{"compound": "K3Na3Sb2", "space_group": "Cm", "method": "PBEsol", "lattice parameter a [Å]": 9.561, "b [Å]": 5.525, "c-axis length [Å]": 10.56, "density [g cm⁻³]": 2.558, "average distance from each atom to its closest neighbor [Å]": 3.316, "average distance d_avg from Sb to the 11 nearest atoms [Å]": 3.496}
{"compound": "ScPt₅Pd₂", "space_group": "#12", "system": "Ni-on-Pt substitution (Ni_Pt) (next to 8 Pt and 4 Sc), sublattice concentration 1/20", "method": "r2SCAN", "lattice parameter a [Å]": 5.564, "b [Å]": 5.565, "c-axis length [Å]": 8.397, "average of the 12 shortest interatomic distances from the doping site [Å]": 2.747, "relative change in volume per atom [%]": -0.691}
{"compound": "Ca2Cu4PtGe3", "space_group": "C222", "system": "Al substituting for Ge (4-fold site), 1 in 9", "method": "r2SCAN", "lattice parameter a [Å]": 5.785, "b [Å]": 5.740, "c-axis length [Å]": 10.34, "average of the 4 shortest interatomic distances from the doping site [Å]": 2.581, "relative change in volume per atom [%]": 0.114}
{"compound": "RbCaBrI2", "space_group": "P21/m", "method": "HSE06", "lattice parameter a [Å]": 9.502, "b [Å]": 4.710, "c-axis length [Å]": 9.942, "density [g cm⁻³]": 3.479, "average distance from each atom to its closest neighbor [Å]": 3.059, "angle between the a and c axes of the conventional cell [°]": 99.85}
{"compound": "TiO", "space_group": "Fm-3m", "method": "r2SCAN", "lattice parameter a [Å]": 4.268, "density [g cm⁻³]": 5.458, "average distance from each atom to its closest neighbor [Å]": 2.134, "average distance d_avg from O to the 6 nearest atoms [Å]": 2.134, "lab value": "a = 4.17 Å (rock-salt, stoichiometric, about 15% of Ti and O sites vacant), density = 4.93 g/cm³ (cubic)"}
{"compound": "FrCu₃S₂", "space_group": "#164", "system": "Mg-on-Cu substitution (Mg_Cu), sublattice concentration 1/18", "method": "r2SCAN", "lattice parameter a [Å]": 5.363, "c-axis length [Å]": 6.949, "average of the 2 shortest interatomic distances from the doping site [Å]": 2.422, "relative change in volume per atom [%]": 1.024}
{"compound": "CdI2-type SiS₂", "method": "r2SCAN+rVV10", "lattice parameter a [Å]": 3.281, "c-axis length [Å]": 5.890}
{"compound": "InSnSe₃", "space_group": "#162", "method": "HSE06+D3", "lattice parameter a [Å]": 6.772, "c-axis length [Å]": 7.120, "density [g cm⁻³]": 5.525, "average distance from each atom to its closest neighbor [Å]": 2.592, "mean layer spacing [Å]": 7.120}
{"compound": "NaBaHgSb", "space_group": "#216", "method": "r2SCAN", "lattice parameter a [Å]": 8.051}
{"compound": "Ag₁₂AlSn₃", "space_group": "#123", "system": "Au-on-Ag substitution (Au_Ag) (site 1 of 5), 8.33% Au doping", "method": "r2SCAN", "remark": "doubtful: the k-mesh, or the interpolation on it, may be too coarse", "lattice parameter a [Å]": 4.159, "c-axis length [Å]": 16.90}
{"compound": "Au₂Pd₃Sn₂", "space_group": "#12", "method": "r2SCAN", "lattice parameter a [Å]": 8.978, "b [Å]": 4.114, "c-axis length [Å]": 6.728}
{"compound": "AlB2-type ZrB₂", "space_group": "#191", "system": "Ir-on-Zr substitution (Ir_Zr), sublattice concentration 1/8", "method": "r2SCAN", "lattice parameter a [Å]": 3.148, "c-axis length [Å]": 3.530, "average of the 12 shortest interatomic distances from the doping site [Å]": 2.533, "relative change in volume per atom [%]": -1.823}
{"compound": "Au₃CuSn₄", "space_group": "#164", "system": "Sb-on-Sn substitution (Sb_Sn) (site 1 of 4), sublattice concentration 1/24", "method": "r2SCAN", "lattice parameter a [Å]": 4.311, "c-axis length [Å]": 21.74, "average of the 6 shortest interatomic distances from the doping site [Å]": 2.817, "relative change in volume per atom [%]": 0.241}
{"compound": "GeSi₄C₄Sn", "space_group": "#8", "system": "Bi-on-Ge substitution (Bi_Ge), sublattice concentration 1/5", "method": "r2SCAN", "lattice parameter a [Å]": 5.604, "b [Å]": 18.09, "c-axis length [Å]": 3.109, "average of the 4 shortest interatomic distances from the doping site [Å]": 2.740, "relative change in volume per atom [%]": 1.988}
{"compound": "24R-SiC", "space_group": "R3m", "system": "O substituting for C (site 3 of 8), 12.5% O", "method": "r2SCAN", "lattice parameter a [Å]": 3.061, "c-axis length [Å]": 62.33, "average of the 4 shortest interatomic distances from the doping site [Å]": 2.138, "relative change in volume per atom [%]": 1.988}
{"compound": "Ca2VO4", "space_group": "Pbam", "method": "HSE06", "lattice parameter a [Å]": 5.650, "b [Å]": 9.237, "c-axis length [Å]": 3.176, "density [g cm⁻³]": 3.909, "average distance from each atom to its closest neighbor [Å]": 2.033, "minimum nearest-neighbour distance [Å]": 1.831}
{"compound": "PdNi₃B₂", "space_group": "#42", "method": "r2SCAN", "lattice parameter a [Å]": 4.389, "b [Å]": 7.208, "c-axis length [Å]": 7.115, "density [g cm⁻³]": 8.974, "average distance from each atom to its closest neighbor [Å]": 2.142, "minimum nearest-neighbour distance [Å]": 2.119}
{"compound": "stannite CuZn₂InS₄", "method": "r2SCAN", "lattice parameter a [Å]": 5.455, "c-axis length [Å]": 10.95}
{"compound": "Sn₄Si₃C", "space_group": "#8", "method": "r2SCAN", "lattice parameter a [Å]": 7.096, "b [Å]": 4.092, "c-axis length [Å]": 13.67, "density [g cm⁻³]": 4.851, "average distance from each atom to its closest neighbor [Å]": 2.373, "average distance d_avg from Sn to the 4 nearest atoms [Å]": 2.577}
{"compound": "In4BiTe2", "space_group": "I41/amd", "method": "r2SCAN", "lattice parameter a [Å]": 9.785, "c-axis length [Å]": 9.648}
{"compound": "Y₂AuZn₇", "space_group": "#21", "system": "Al-on-Zn substitution (Al_Zn) (site 2 of 5), sublattice concentration 1/21", "method": "r2SCAN", "remark": "doubtful: the k-mesh, or the interpolation on it, may be too coarse", "lattice parameter a [Å]": 5.740, "b [Å]": 5.757, "c-axis length [Å]": 10.91, "average of the 8 shortest interatomic distances from the doping site [Å]": 2.701}
{"compound": "cubic Gd₂O₃", "system": "Sr-on-Gd substitution (Sr_Gd) (site 1 of 2), sublattice concentration 1/16", "method": "PBEsol", "lattice parameter a [Å]": 10.74, "average of the 6 shortest interatomic distances from the doping site [Å]": 2.469, "relative change in volume per atom [%]": 0.648}
{"compound": "ZnMn2Te4", "space_group": "I41/amd", "system": "Ga substituting for Zn, 1 in 4", "method": "r2SCAN", "lattice parameter a [Å]": 8.149, "c-axis length [Å]": 11.65, "average of the 4 shortest interatomic distances from the doping site [Å]": 2.652, "relative change in volume per atom [%]": 0.870}
{"compound": "tausonite (SrTiO₃)", "method": "r2SCAN", "lattice parameter a [Å]": 3.907, "lab value": "a = 3.905 Å (cubic perovskite, above 105 K)"}